GaFeMo (space group P-62m, #189), vanadium-on-molybdenum substitution, substitution level 1/9 / rev-vdW-DF2 (remark: doubtful: the average over energy may be far from the value at the Fermi level itself, and can even change the other way) / electronic density of states near the Fermi level (within about 0.4 eV) 0.577 states/eV per atom
RuVTi (space group I4mm, #107), niobium-on-titanium substitution, substitution level 1/9 / r2SCAN+SOC / electronic density of states near the Fermi level (within about 0.4 eV) 0.487 states/eV per atom
(1 1 0)-oriented FeFr3F6 surface (space group Fm-3m, #225), 13.5 Å slab / HSE / maximum spin magnetic moment on a single atom 4.269 Bohr magnetons
YScFe2CGe2 (space group Cm) / GGA-PBEsol / electronic density of states near the Fermi level (within about 0.4 eV) 0.552 states/eV per atom
AlCuNi2 (space group R-3m, #166), silver-on-nickel substitution (next to 3 Al and 9 Ni), dopant: Ag, 6.25% / r²SCAN / cell parameter a 2.614 Å / c lattice constant 48.26 Å / average distance from the impurity site to the 12 nearest atoms 2.596 Å / per-atom volume change ΔV/V0 2.199 %
VRu2Si (space group P42/mmc) / optB88-vdW / electronic density of states near the Fermi level (within about 0.4 eV) 0.770 states/eV per atom / near-EF spin polarization 17.06 % / maximum spin magnetic moment on a single atom 0.517 Bohr magnetons
Ga4In2N5As (space group P3, #143), neutral interstitial indium, periodic cell with 36 atoms / DFT-LDA / theoretical electronic gap between occupied and empty levels 0.000 eV
anti-B-sesquioxide-type Mg3N2 (space group C2/m), neutral Mg vacancy (site 4 of 5), 45-atom cell / RS-DDH / theoretical largest energy gap near the Fermi level 1.618 eV / theoretical electronic gap between occupied and empty levels 0.000 eV / total magnetization of the cell 2 Bohr magnetons / maximum spin magnetic moment on a single atom 0.418 Bohr magnetons [experiment: undoped Mg3N2 (anti-bixbyite, Ia-3): band gap 2.8 eV]